DFT results

We ran PBEsol on Pb6ZnSTe6 [R3m] and found that its cell volume per atom is 31 Å³/atom.
We ran r2SCAN on Be1 Mg2 Se1 Te2 [Cm, #8] and found that its transverse elastic wave velocity in the polycrystal is 2.030 km s⁻¹ and its Debye temperature from elastic constants is 224.6 K.
We ran PET-OMAD-S (machine-learned potential) on Al5SeS4 [Immm] and found that its bulk modulus K is 68 GPa.
We ran MACE-MPA-0 (machine-learned potential) on Al4 Hf4 Ni1 Pd7 [P-43m, #215] (remark: without LO-TO splitting) and found that its highest Γ-point phonon frequency is 263 cm^-1.
When Cl2 H1 K1 [R-3m, #166] is calculated with PBEsol, the me* is 0.51 m0.
When γ''-NbNi3 [I4/mmm] (+2% uniaxial strain along [001], other dimensions held) is calculated with mTASK, the DOS within ~0.2 eV of EF is 0.377 states/eV per atom and the Fermi-surface average of vF is 4.436 10⁵ m/s.
When Bi1 O7 Y3 [Cmcm, #63] is calculated with PBEsol, the harmonic mean of the directional hole effective masses is 1.469 m0.
We ran PET-OMat-S (machine-learned potential) on YTlSe2 [R-3m] (on the lattice of ScTlSe2) and found that its bulk modulus K is 58 GPa.
When ordered Ca2AsBr0.5I0.5 [R-3m, #166] is calculated with r2SCAN, the D_calc is 3.604 g/cc, the average distance from each atom to its closest neighbor is 3.010 angstrom, the length of lattice vector a is 4.355 angstrom, the lattice constant c is 43.52 angstrom and the ⟨dNN⟩ (As site, 6-fold coordination) is 2.906 angstrom.
When ordered ZrI2Br0.5Cl0.5 [Pm, #6] (at a pressure of 6 GPa) is calculated with SCAN, the DOS within ~0.2 eV of EF is 0.353 states/eV per atom.
When Ce1 Li3 Sb2 [P-3m1, #164] (applied [11-20]–[1-100] shear of +1.2%) is calculated with r2SCAN+SOC, the maximum site-projected spin moment is 0.992 μB and the magnitude of the largest atomic orbital magnetic moment is 0.206 μB.
We ran LDA on MnP-type zirconium monotelluride (applied [010]–[001] shear of +3%) and found that its DOS within ~0.2 eV of EF is 0.441 states/eV per atom.